{"compound": "OH-terminated amorphous Al2O3 (7.2 OH nm⁻²)", "system": "reaction [C4H9O3P]H* + MoO2Cl2 → [C4H9O3P]MoO2Cl* + HCl at a full inhibitor layer of butylphosphonic acid (bound by BuPO3H2 + OH* → PC4H10O3* + H2O; 5.4 per nm²), less one molecule per cell,, surface cell area 1.11 nm², p = 10 Pa", "method": "transition-state theory on optB88-vdW//r2SCAN+rVV10", "remark": "not checked against measurements; no saddle was found; one patch of a glass that a learned potential made; the products lie above the transition state; the reference layer relaxed to a lower form; the slab has a lower form; with estimated vibrations", "log10 of the reactive uptake coefficient at 400 °C": -1.7}
{"compound": "bare Mo(110)", "system": "reaction Mo(PhEt)2 → C16H19Mo* + H* (by C-H scission; Mo(PhEt)2 = bis(ethylbenzene)molybdenum) at a full inhibitor layer of bis(dimethylamino)dimethylsilane (bound by SiMe2(NMe2)2 → SiC6H17N2* + ½ H2; 2.0 per nm²), 1.54 nm² cell, gas at 10 Pa", "method": "transition-state theory on r2SCAN+rVV10", "remark": "not checked against measurements; a structure isn't fully relaxed; the inhibitors move aside, over an unknown barrier; with estimated vibrations", "log10 of the reactive uptake coefficient at 250 °C": -9.4}
{"compound": "bare (110) face of tungsten", "system": "reaction [CH3S]* + MoCl5 → Cl* + [CH3S]MoCl4 at a full inhibitor layer of methanethiol (bound by MeSH → CH3S* + ½ H2; 8.1 per nm²), less one molecule per cell,, surface cell area 1.48 nm², p = 10 Pa", "method": "transition-state theory on optB88-vdW//r2SCAN+rVV10", "remark": "not checked against measurements; each molecule is taken to wait as the bound ion; from a constrained structure, not a true saddle; the products lie above the transition state; the reference layer relaxed to a lower form; with estimated vibrations", "log10 of the reactive uptake coefficient at 400 °C": -1.9}
{"compound": "clean TiN(100)", "system": "reaction Ru(dmbd)(CO)3 → Ru(CO)3* + dmbd* (Ru(dmbd)(CO)3 = tricarbonyl(2,3-dimethylbutadiene)ruthenium) at a full inhibitor layer of pyridine (bound by pyridine → C5H4N* + ½ H2; 4.5 per nm²), surface cell area 1.78 nm², p = 10 Pa", "method": "transition-state theory on r2SCAN+rVV10", "remark": "not checked against measurements; from a constrained structure, not a true saddle; with estimated vibrations", "log10 of the reactive uptake coefficient at 250 °C": -59.6}
{"compound": "amorphous Si3N4 with 4.3 NH2 and 4.3 NH per 100 Å² of surface", "system": "reaction N-H* + MoCl5 → N-MoCl4* + HCl at a full inhibitor layer of 2,2,6,6-tetramethyl-3,5-heptanedione (enol) (bound by Hthd + NH2* → C11H19O2* + NH3; 1.7 per nm²), surface cell area 1.16 nm², p = 10 Pa", "method": "transition-state theory on r2SCAN+rVV10", "remark": "not checked against measurements; a higher saddle may lie on the way; from a constrained structure, not a true saddle; its edge-sharing tetrahedra may be unusually reactive; one patch of a glass that a learned potential made; the slab has a lower form; with estimated vibrations", "log10 of the reactive uptake coefficient at 400 °C": -13.6}